DFT results

1. Hf2TiO6 (C2/m): r²SCAN+D3(BJ)-ATM (remark: doubtful: it includes the strain energy of another functional's geometry) mixing enthalpy with respect to C2/m HfO2 and C2/m TiO2 11.74 meV/atom